Relaxed structures from a DFT study of an N vacancy near the interface of amorphous Al2O3 on amorphous Si3N4

They can include metastable forms and reference structures, such as a clean host or a free molecule. Learned potentials proposed many of the starting structures, and made any amorphous part.

A periodic cell (Al52N71O78Si54, charge +3), relaxed in r2SCAN:
255
Lattice="11 0 0 0 11 0 0 0 22.616" pbc="T T T"
Al 8.601 5.423 0.013
Si 5.785 1.151 0.166
N 6.553 2.68 0.228
O 0.087 4.848 0.21
N 4.503 4.851 0.273
N 10.749 1.943 0.419
N 0.118 10.201 0.44
Si 10.206 8.768 0.693
Al 2.004 9.89 0.731
N 2.249 3.266 0.783
Si 5.962 4.192 0.77
Si 3.134 1.768 1.032
Al 8.867 2.355 0.961
O 8.599 0.576 1.082
N 1.974 0.608 1.332
Si 3.141 4.629 1.298
O 2.26 6.006 1.304
N 6.809 9.286 1.325
Si 3.264 7.288 1.379
Si 0.308 0.643 1.513
N 8.812 5.982 1.742
N 5.999 0.531 1.779
N 2.412 8.634 2
Si 7.513 10.765 1.988
N 6.445 4.651 2.338
N 4.687 7.001 2.331
N 9.593 8.871 2.279
N 4.036 1.872 2.519
Si 5.802 8.366 2.47
N 8.852 3.101 2.685
Si 8.153 4.671 2.721
Si 8.676 7.447 2.655
N 3.702 4.486 2.977
N 10.936 0.291 3.145
Si 4.781 0.356 3.073
N 4.761 9.567 3.072
Si 5.119 5.479 3.163
N 7.07 7.562 3.252
Si 3.126 9.245 3.441
Si 9.73 10.078 3.587
N 8.113 10.755 3.612
Si 3.393 2.953 3.718
N 2.883 10.954 3.878
N 1.697 2.52 3.96
Si 1.343 0.84 4.05
N 9.223 7.128 4.202
N 0.39 5.008 4.251
Si 8.879 3.035 4.444
N 5.614 0.693 4.517
N 8.453 4.855 4.493
Si 7.295 6.542 4.661
N 5.747 5.703 4.756
Si 10.06 5.783 4.806
Si 7.221 0.411 4.954
Si 0.727 3.56 4.988
N 2.729 8.784 5.096
N 10.058 9.458 5.153
N 7.695 2.14 5.29
N 4.049 2.777 5.331
N 10.27 2.759 5.482
Si 2.747 10.479 5.594
N 1.193 0.228 5.665
Si 9.255 8.016 5.749
Si 4.916 1.375 5.887
N 7.538 7.508 6.028
N 10.207 6.689 6.279
N 7.198 10.322 6.342
Si 10.902 10.401 6.337
Si 5.237 5.568 6.385
N 1.525 3.705 6.516
Si 2.944 7.822 6.469
N 3.843 0.268 6.612
Si 3.208 3.429 6.688
N 4.632 7.254 6.708
Si 7.198 2.903 6.797
N 9.758 0.492 7.019
N 3.813 4.956 7.014
Si 7.115 8.694 7.119
N 6.053 1.649 7.184
Si 10.057 2.151 7.166
N 6.293 4.387 7.246
N 1.853 6.701 7.215
Si 8.385 10.69 7.528
Si 0.181 6.498 7.601
N 8.807 8.965 7.602
N 0.45 9.412 7.613
N 8.646 2.887 7.801
N 3.176 8.979 7.812
N 3.526 2.515 8.114
Si 3.55 0.814 8.22
Si 0.887 3.912 8.157
Si 2.955 5.83 8.241
Si 4.543 8.004 8.241
N 0.275 2.361 8.458
N 10.713 5.061 8.491
N 6.16 8.453 8.582
Si 10.168 8.85 8.618
Si 1.825 9.645 8.627
N 2.058 0.317 8.805
Si 6.28 1.107 8.833
N 7.63 0.028 9.03
Si 6.065 4.072 9.04
N 10.699 7.366 8.99
N 2.179 4.576 9.056
N 4.784 0.474 9.382
N 3.819 6.88 9.381
Si 8.322 3.26 9.474
N 6.734 2.553 9.559
Si 3.288 3.411 9.604
N 7.531 4.829 9.571
Si 1.194 1.515 9.691
N 4.685 4.303 9.995
Si 10.605 6.035 9.978
N 9.908 9.788 9.96
Si 6.179 8.443 10.321
N 1.609 9.147 10.259
Si 8.385 10.331 10.444
N 2.346 2.435 10.624
Al 3.06 8.105 10.712
N 9.378 3.085 10.812
O 6.299 6.749 10.838
Si 7.68 5.756 10.902
O 9.238 6.19 10.939
N 4.687 9.1 10.864
N 0.274 0.821 10.975
Si 0.296 10.03 10.957
Si 4.582 10.846 10.963
Al 4.588 5.788 11.065
O 0.766 5.925 11.063
N 7.472 9.057 11.21
Si 9.847 1.608 11.568
N 8.654 0.443 11.675
O 3.25 0.104 11.942
O 3.449 6.891 11.953
N 5.679 0.436 12.136
Al 2.648 1.757 12.32
Al 9.241 4.027 12.419
O 7.674 4.991 12.437
O 10.974 9.548 12.419
O 4.992 5.133 12.785
Al 0.969 5.822 12.769
Al 7.355 0.319 12.903
Al 7.294 8.478 12.99
O 3.984 2.768 13.068
O 9.822 2.344 13.185
O 2.002 4.456 13.345
O 10.575 4.742 13.256
Al 5.352 1.777 13.43
Al 4.733 10.26 13.423
Al 4.293 7.296 13.479
O 6.149 7.254 13.466
O 1.421 1.723 13.712
O 1.194 7.217 13.704
Al 9.93 9.747 13.714
Al 6.487 5.502 13.806
O 8.869 8.292 13.814
O 7.087 1.802 13.926
Al 0.633 3.388 13.898
Al 3.695 4.403 13.921
O 6.613 9.861 13.923
O 3.908 8.888 13.959
O 8.741 10.925 14.272
O 4.495 0.617 14.508
Al 8.791 1.727 14.835
O 3.851 6.167 14.758
O 0.274 9.905 14.887
Al 0.91 8.248 14.987
Al 0.984 0.577 15.065
O 7.86 5.98 15.081
O 5.956 4.294 15.165
Al 8.824 7.429 15.389
O 8.75 3.431 15.497
O 3.404 3.653 15.642
Al 7.464 10.253 15.587
O 0.562 3.605 15.675
O 10.49 1.313 15.75
O 10.547 7.418 15.923
O 2.322 0.168 16.126
Al 4.245 0.282 16.218
Al 7.467 4.565 16.157
Al 3.15 6.796 16.208
O 2.188 8.286 16.212
O 8.161 0.879 16.45
O 8.112 8.75 16.38
Al 4.951 3.463 16.505
O 6.028 10.684 16.496
Al 10.088 3.53 16.634
O 1.827 5.678 16.55
Al 1.998 3.927 16.662
O 4.881 1.77 16.937
Al 0.263 6.309 17.084
Al 6.62 1.32 17.315
O 9.806 5.228 17.268
Al 2.311 9.74 17.258
Al 9.863 0.828 17.382
O 6.821 3.213 17.368
O 6.925 5.699 17.622
O 4.212 6.83 17.611
O 3.96 10.114 17.594
O 9.575 2.533 18.013
O 4.555 4.197 18.093
O 9.507 10.198 18.12
Al 5.881 6.978 18.236
O 1.463 3.463 18.298
Al 8.177 8.957 18.272
O 0.433 0.832 18.372
O 6.368 8.62 18.352
O 1.305 9.313 18.596
Al 5.41 10.122 18.605
O 0.839 6.477 18.722
Al 6.31 4.33 18.759
O 6.727 0.389 18.86
Al 9.112 5.662 18.926
O 8.862 7.394 19.014
Al 3.664 6.231 19.239
Al 10.952 10.315 19.299
Al 1.442 1.939 19.404
Al 9.249 3.169 19.61
Al 3.994 3.395 19.646
O 7.913 4.489 19.639
O 3.229 1.822 19.676
O 10.305 4.587 19.713
Al 1.081 4.85 19.834
O 5.368 6.155 19.832
Al 1.275 7.864 19.79
O 3.089 7.745 19.919
O 2.918 4.829 19.968
O 5.681 3.422 20.197
O 7.962 9.436 20.209
O 4.519 10.181 20.151
Al 7.895 0.316 20.302
O 8.117 2.101 20.395
O 10.842 8.789 20.407
O 9.769 0.266 20.48
O 1.384 0.55 20.698
Al 9.222 8.155 20.669
Al 3.303 0.355 20.916
O 0.956 3.199 20.894
O 1.092 6.45 21.099
Al 4.065 8.703 21.14
Al 7.185 3.387 21.228
O 9.504 6.462 21.507
O 5.859 8.092 21.514
Al 10.931 0.518 21.71
O 6.714 0.11 21.771
Al 5.268 6.335 21.832
O 2.86 9.778 21.863
Al 7.054 9.287 22.058
O 6.821 5.285 22.208
O 8.764 3.708 22.303
Si 0.065 6.452 22.345
O 8.841 8.731 22.35
N 4.144 1.23 22.366
O 3.799 7.404 22.436
Si 0.754 3.348 22.559

A periodic cell (Al52N71O78Si54, charge +1), relaxed in r2SCAN:
255
Lattice="11 0 0 0 11 0 0 0 22.616" pbc="T T T"
Al 8.479 5.478 0.049
Al 5.181 6.484 0.002
Si 5.778 1.133 0.233
N 6.565 2.665 0.203
O 0.12 4.809 0.219
N 10.729 1.958 0.409
N 4.441 4.771 0.405
O 0.098 7.578 0.479
N 0.101 10.25 0.477
Si 5.92 4.114 0.824
Si 10.129 8.898 0.756
Al 1.976 9.848 0.805
N 2.208 3.314 0.889
Al 8.81 2.366 0.967
O 8.582 0.573 1.087
Si 3.133 1.808 1.1
N 1.97 0.616 1.334
Si 3.058 4.739 1.437
N 6.915 9.176 1.367
Si 0.303 0.682 1.534
Si 3.084 7.119 1.465
N 6.024 0.587 1.819
N 8.74 6.026 1.759
Si 7.47 10.739 1.983
N 4.802 6.947 2.087
N 2.354 8.547 2.1
N 9.557 8.923 2.326
N 6.423 4.574 2.392
Si 5.826 8.39 2.454
N 4.026 1.93 2.562
N 8.848 3.126 2.688
Si 8.137 4.69 2.739
Si 8.591 7.508 2.668
N 4.739 9.564 3.048
Si 4.821 0.401 3.055
N 3.644 4.555 3.105
N 10.915 0.329 3.165
Si 5.134 5.448 3.186
N 7.011 7.559 3.346
Si 3.117 9.263 3.47
Si 9.698 10.119 3.613
N 8.087 10.774 3.623
Si 3.37 2.964 3.765
N 2.844 10.956 3.888
N 1.681 2.534 3.991
Si 1.323 0.865 4.078
N 0.348 4.989 4.171
N 9.224 7.155 4.185
N 5.588 0.679 4.548
Si 8.874 3.058 4.453
N 8.425 4.887 4.503
Si 7.288 6.523 4.706
N 5.719 5.715 4.777
Si 10.085 5.809 4.762
Si 7.203 0.421 4.963
Si 0.709 3.606 4.994
N 2.733 8.8 5.13
N 10.044 9.481 5.172
N 7.684 2.152 5.289
N 4.037 2.782 5.37
N 10.255 2.783 5.5
Si 2.729 10.5 5.602
N 1.176 0.246 5.694
Si 9.264 8.01 5.728
Si 4.903 1.38 5.911
N 7.564 7.48 6.076
N 10.234 6.703 6.254
N 7.203 10.315 6.346
Si 5.218 5.549 6.408
Si 10.891 10.412 6.359
N 1.507 3.735 6.528
Si 2.942 7.832 6.495
N 3.823 0.273 6.632
Si 3.181 3.448 6.71
N 4.628 7.258 6.719
Si 7.189 2.902 6.798
N 9.753 0.503 7.043
N 3.803 4.967 7.05
Si 7.133 8.696 7.123
N 6.056 1.642 7.192
Si 10.054 2.164 7.177
N 6.291 4.379 7.239
N 1.843 6.726 7.248
Si 8.375 10.702 7.537
Si 0.169 6.501 7.598
N 8.799 8.987 7.64
N 0.45 9.421 7.631
N 8.635 2.878 7.814
N 3.183 8.983 7.846
N 3.501 2.522 8.135
Si 3.531 0.83 8.23
Si 0.885 3.92 8.153
Si 4.55 8.003 8.246
Si 2.943 5.831 8.252
N 0.263 2.372 8.483
N 10.699 5.064 8.49
N 6.161 8.461 8.589
Si 10.164 8.858 8.629
Si 1.827 9.649 8.641
N 2.052 0.316 8.831
Si 6.273 1.118 8.832
N 7.629 0.046 9.05
Si 6.051 4.07 9.022
N 10.672 7.365 8.991
N 2.161 4.591 9.083
N 4.778 0.475 9.384
N 3.826 6.883 9.395
Si 8.307 3.252 9.473
N 6.718 2.557 9.576
Si 3.274 3.421 9.606
N 7.523 4.826 9.559
Si 1.189 1.527 9.693
N 4.681 4.306 9.994
Si 10.595 6.029 9.968
N 9.917 9.791 9.98
Si 6.183 8.447 10.317
N 1.609 9.141 10.273
Si 8.39 10.335 10.446
N 2.343 2.44 10.641
Al 3.066 8.111 10.705
N 9.361 3.071 10.82
O 6.303 6.753 10.839
Si 7.673 5.746 10.888
O 9.233 6.168 10.949
N 4.697 9.105 10.889
N 0.282 0.824 10.992
Al 4.577 5.799 11.037
Si 0.307 10.033 10.965
Si 4.591 10.852 10.957
O 0.747 5.93 11.067
N 7.476 9.059 11.204
Si 9.852 1.604 11.576
N 8.674 0.421 11.704
O 3.44 6.898 11.95
O 3.265 0.094 11.965
N 5.684 0.45 12.13
Al 2.653 1.755 12.32
Al 9.245 4.033 12.409
O 7.663 4.966 12.414
O 0.005 9.546 12.433
O 4.985 5.145 12.761
Al 0.974 5.813 12.764
Al 7.349 0.314 12.904
Al 7.288 8.48 12.974
O 3.993 2.768 13.057
O 9.839 2.341 13.192
O 2.003 4.445 13.34
O 10.578 4.738 13.262
Al 5.357 1.779 13.433
Al 4.703 10.268 13.397
Al 4.3 7.291 13.463
O 6.153 7.251 13.463
O 1.433 1.712 13.721
O 1.208 7.204 13.705
Al 9.922 9.763 13.693
Al 6.492 5.49 13.769
O 8.871 8.302 13.785
O 7.091 1.791 13.936
Al 0.635 3.376 13.896
Al 3.704 4.4 13.907
O 6.614 9.86 13.906
O 3.919 8.881 13.967
O 8.741 10.924 14.29
O 4.481 0.62 14.497
O 3.845 6.158 14.732
Al 8.794 1.713 14.846
O 0.261 9.91 14.884
O 7.9 5.948 14.989
Al 0.895 8.256 14.963
Al 0.992 0.571 15.073
O 5.968 4.27 15.106
Al 8.817 7.413 15.344
O 8.771 3.412 15.485
O 3.428 3.64 15.619
Al 7.469 10.249 15.577
O 0.588 3.58 15.679
O 10.5 1.304 15.766
O 10.535 7.401 15.876
O 2.332 0.151 16.127
Al 7.481 4.551 16.107
Al 4.268 0.277 16.215
Al 3.125 6.797 16.165
O 2.166 8.289 16.191
O 8.116 8.732 16.352
O 6.038 10.717 16.443
O 8.173 0.871 16.476
Al 4.985 3.457 16.494
O 1.827 5.66 16.517
Al 10.104 3.5 16.628
Al 2.036 3.913 16.658
O 4.869 1.766 16.947
Al 0.254 6.282 17.017
Al 6.613 1.325 17.327
O 6.802 3.233 17.345
O 9.827 5.195 17.252
Al 2.338 9.725 17.255
Al 9.87 0.807 17.397
O 6.961 5.721 17.431
O 4.201 6.88 17.529
O 3.985 10.116 17.602
O 9.582 2.513 18.006
O 4.526 4.196 18.044
Al 5.915 7.006 18.013
O 9.524 10.171 18.125
O 1.497 3.439 18.3
O 6.373 8.646 18.284
Al 8.182 8.94 18.26
O 0.438 0.817 18.394
O 1.341 9.303 18.598
O 0.765 6.472 18.658
Al 5.389 10.098 18.679
Al 6.293 4.498 18.755
O 6.694 0.382 18.879
Al 9.215 5.666 18.94
O 8.878 7.388 18.995
Al 3.825 6.202 19.222
Al 10.975 10.29 19.32
Al 1.47 1.905 19.431
O 5.566 6.111 19.515
Al 9.219 3.172 19.579
Al 4.028 3.368 19.609
O 7.948 4.518 19.577
O 3.255 1.788 19.695
O 10.354 4.525 19.713
Al 1.292 7.809 19.728
Al 1.151 4.785 19.776
O 2.985 4.824 19.923
O 3.111 7.673 19.906
O 5.708 3.45 20.152
O 7.916 9.398 20.197
O 4.491 10.109 20.208
Al 7.87 0.286 20.337
O 8.126 2.087 20.396
O 10.864 8.735 20.38
O 9.756 0.21 20.502
O 1.377 0.515 20.71
Al 9.219 8.171 20.655
O 1.035 3.171 20.91
Al 3.307 0.325 20.993
O 1.096 6.31 20.984
Al 7.163 3.368 21.209
Al 3.991 8.612 21.206
O 9.466 6.421 21.478
Al 10.918 0.523 21.729
O 5.718 8.044 21.73
O 6.69 0.073 21.795
O 2.844 9.753 21.932
Al 7.007 9.247 22.149
Si 0.025 6.272 22.156
O 8.713 3.774 22.293
O 8.859 8.75 22.324
N 4.134 1.25 22.413
O 6.714 5.368 22.365
O 3.528 7.321 22.488
Si 0.783 3.314 22.573

A periodic cell (Al52N71O78Si54, net moment 1 μB), relaxed in r2SCAN:
255
Lattice="11 0 0 0 11 0 0 0 22.616" pbc="T T T"
Si 0.489 5.98 0.075
Si 5.864 1.145 0.213
N 6.641 2.69 0.207
N 4.526 4.846 0.27
N 10.767 1.947 0.415
N 0.11 10.253 0.435
O 0.187 7.597 0.497
Si 6.013 4.199 0.75
Si 10.176 8.867 0.713
Al 1.963 9.85 0.746
N 2.321 3.195 0.777
Al 8.855 2.377 0.953
O 8.623 0.573 1.094
Si 3.19 1.708 1.065
O 2.181 5.95 1.165
N 1.992 0.578 1.323
Si 3.174 4.564 1.274
Si 3.254 7.285 1.393
N 6.914 9.132 1.379
Si 0.323 0.666 1.507
N 8.734 6.064 1.691
N 6.094 0.586 1.799
N 2.425 8.618 2.034
Si 7.521 10.708 1.973
N 6.418 4.654 2.34
N 9.525 8.979 2.265
N 4.655 6.98 2.36
N 4.049 1.87 2.548
Si 5.824 8.352 2.494
Si 8.605 7.524 2.624
N 8.841 3.171 2.673
Si 8.134 4.743 2.667
Si 4.908 0.4 3.026
N 3.656 4.489 2.965
N 10.924 0.328 3.142
N 4.786 9.591 3.069
Si 5.091 5.456 3.167
N 7.038 7.506 3.352
Si 3.151 9.286 3.449
Si 9.712 10.126 3.583
N 8.101 10.775 3.627
Si 3.364 2.929 3.713
N 2.816 10.947 3.891
N 1.676 2.52 3.963
Si 1.317 0.85 4.064
N 0.356 4.963 4.12
N 9.393 7.213 4.075
Si 8.854 3.105 4.429
N 5.609 0.7 4.541
N 8.412 4.961 4.452
Si 10.124 5.835 4.692
Si 7.232 6.454 4.706
N 5.686 5.647 4.782
Si 7.22 0.431 4.96
Si 0.703 3.594 4.965
N 2.739 8.798 5.113
N 10.048 9.502 5.161
N 7.676 2.19 5.28
N 4.024 2.791 5.339
N 10.233 2.807 5.485
Si 9.307 7.991 5.619
Si 2.712 10.501 5.588
N 1.163 0.264 5.698
Si 4.896 1.388 5.89
N 7.607 7.471 6.018
N 10.246 6.694 6.214
N 7.2 10.311 6.335
Si 5.196 5.537 6.413
Si 10.879 10.426 6.357
N 1.493 3.736 6.505
Si 2.942 7.836 6.48
N 3.815 0.281 6.613
Si 3.165 3.447 6.686
N 4.626 7.25 6.713
Si 7.178 2.914 6.796
N 9.732 0.513 7.038
N 3.781 4.963 7.048
Si 7.163 8.674 7.092
N 6.046 1.651 7.18
Si 10.035 2.176 7.161
N 1.837 6.735 7.237
N 6.278 4.389 7.254
Si 8.359 10.698 7.535
Si 0.157 6.505 7.575
N 0.441 9.433 7.629
N 8.784 8.998 7.661
N 8.622 2.894 7.812
N 3.182 8.984 7.838
N 3.487 2.529 8.119
Si 0.872 3.926 8.133
Si 3.524 0.836 8.212
Si 2.927 5.838 8.246
Si 4.55 8.001 8.239
N 0.253 2.379 8.466
N 10.685 5.069 8.473
N 6.172 8.438 8.569
Si 10.155 8.862 8.621
Si 1.823 9.652 8.635
N 2.048 0.321 8.822
Si 6.263 1.126 8.822
N 7.61 0.05 9.041
Si 6.038 4.076 9.033
N 10.668 7.368 8.974
N 2.143 4.597 9.072
N 4.768 0.488 9.37
N 3.816 6.885 9.392
Si 8.296 3.264 9.473
N 6.707 2.562 9.573
Si 3.26 3.428 9.593
N 7.504 4.833 9.578
Si 1.181 1.535 9.677
N 4.665 4.309 10.005
Si 10.582 6.034 9.956
N 9.909 9.791 9.978
Si 6.186 8.452 10.304
N 1.602 9.149 10.271
Si 8.381 10.343 10.434
N 2.334 2.449 10.63
Al 3.063 8.12 10.706
N 9.356 3.096 10.816
Si 7.662 5.758 10.904
O 9.218 6.193 10.937
O 6.29 6.76 10.853
N 4.694 9.114 10.859
Si 4.581 10.861 10.942
N 0.27 0.838 10.971
Al 4.565 5.806 11.05
Si 0.297 10.048 10.959
O 0.725 5.925 11.066
N 7.473 9.062 11.206
Si 9.842 1.617 11.557
N 8.644 0.463 11.657
O 3.253 0.108 11.938
O 3.434 6.907 11.957
N 5.676 0.452 12.117
Al 2.646 1.764 12.312
Al 9.226 4.028 12.42
O 7.658 4.991 12.443
O 10.986 9.597 12.435
O 4.965 5.166 12.803
Al 0.941 5.814 12.769
Al 7.352 0.319 12.882
Al 7.296 8.471 12.983
O 3.982 2.776 13.075
O 9.83 2.345 13.181
O 1.98 4.449 13.35
O 10.556 4.737 13.266
Al 5.35 1.775 13.428
Al 4.721 10.259 13.385
Al 4.289 7.278 13.49
O 6.151 7.252 13.486
O 1.429 1.708 13.708
O 1.151 7.211 13.704
Al 9.935 9.721 13.729
Al 6.484 5.498 13.821
O 8.874 8.267 13.805
O 7.086 1.794 13.918
Al 0.611 3.366 13.903
Al 3.675 4.408 13.931
O 3.914 8.883 13.935
O 6.609 9.863 13.889
O 8.741 10.914 14.239
O 4.483 0.606 14.484
Al 8.803 1.716 14.836
O 3.816 6.171 14.783
O 0.273 9.861 14.904
Al 0.997 0.537 15.048
Al 0.89 8.2 15.026
O 7.859 5.973 15.086
O 5.957 4.282 15.157
Al 8.818 7.421 15.405
O 8.75 3.425 15.49
O 3.388 3.676 15.65
Al 7.462 10.267 15.55
O 10.498 1.256 15.705
O 0.544 3.566 15.679
O 10.53 7.393 15.953
O 2.337 0.128 16.105
Al 4.254 0.258 16.2
Al 7.471 4.571 16.184
Al 3.1 6.76 16.249
O 2.202 8.28 16.204
O 8.102 8.778 16.324
O 8.162 0.864 16.423
O 6.026 10.685 16.445
Al 4.946 3.458 16.5
O 1.746 5.677 16.572
Al 10.067 3.57 16.653
Al 1.97 3.925 16.672
O 4.878 1.759 16.895
Al 0.168 6.293 17.186
Al 6.617 1.301 17.293
O 9.776 5.188 17.34
Al 2.324 9.72 17.273
Al 9.913 0.799 17.354
O 6.827 3.182 17.35
O 6.802 5.669 17.575
O 3.977 10.112 17.599
O 4.146 6.812 17.661
O 9.595 2.48 17.97
O 4.558 4.148 18.095
O 9.552 10.192 18.071
Al 5.842 6.963 18.241
Al 8.204 8.956 18.21
O 0.49 0.788 18.339
O 1.5 3.409 18.292
O 6.361 8.601 18.305
O 1.33 9.252 18.601
Al 5.415 10.096 18.639
Al 6.316 4.301 18.739
O 6.71 0.386 18.847
O 0.842 6.424 18.793
O 8.994 7.452 18.77
Al 9.159 5.765 19.332
Al 3.642 6.208 19.3
Al 10.987 10.283 19.294
Al 1.485 1.89 19.399
Al 9.23 3.139 19.538
O 7.915 4.445 19.592
O 3.276 1.769 19.683
Al 4.026 3.351 19.658
O 10.335 4.481 19.758
Al 1.099 4.766 19.909
O 5.355 6.165 19.852
Al 1.252 7.798 19.863
O 2.947 4.767 19.981
O 3.053 7.699 20.008
O 7.984 9.434 20.104
O 5.709 3.419 20.199
O 4.517 10.136 20.167
Al 7.906 0.294 20.308
O 8.135 2.09 20.399
O 10.856 8.765 20.405
O 9.796 0.254 20.454
Al 9.204 8.179 20.59
O 1.407 0.486 20.676
O 1.035 3.09 20.869
Al 3.332 0.329 20.961
O 8.985 6.465 21.017
Al 7.252 3.449 21.228
O 1.071 6.201 21.164
Al 4.075 8.68 21.186
O 5.866 8.088 21.525
Al 10.947 0.543 21.698
O 6.764 0.059 21.79
Al 5.329 6.317 21.838
O 2.882 9.759 21.909
O 6.85 5.253 22.206
Al 7.074 9.227 22.166
O 8.867 3.776 22.299
O 8.89 8.734 22.294
N 4.214 1.199 22.392
Al 8.812 5.54 22.535
O 3.816 7.378 22.468
Si 0.816 3.335 22.553
